Simulation summary

| Crystal | Space group | Case | Method | Remark | Mean electron effective mass [m_e] |
|---|---|---|---|---|---|
| CdAlSbSe | R3m | - | DFT-HSE06 | - | 0.13 |
| CS2 | Pbcn | P = 2 GPa | r²SCAN+D3(BJ) | - | 1.02 |
| C4H9N7 | P21/m | P = 6 GPa | HSE06+D3(BJ) | doubtful | 3.63 |
| modified spinel Zn2SiO4 | - | biaxially strained by -2.4% in the (100) plane | DFT-PBEsol | - | 0.31 |